Calculations on CdHPO₃ [No. 148] (at 300 K) with DFT (r2SCAN) yield a percentage ratio of third-order to harmonic forces under classical thermal sampling of 15, a percentage contribution of four-phonon processes to the scattering of heat-carrying phonons of 14 and a coherences' conductivity κC as a percentage of total lattice thermal conductivity of 19.
When BeF2 (amorphous) is measured, the refractive index is 1.275 (visible light, printed wavelength doubtful). Calculations on β-quartz BeF₂ with hybrid DFT (HSE06) yield a high-frequency dielectric constant ε∞ of 1.69, an optical index n of 1.30, a linear birefringence of 0.002, a reflectance R (hν < Eg) of 0.017 and an electronic part of the polarisability (αel) of 1.63 Å³ per formula unit.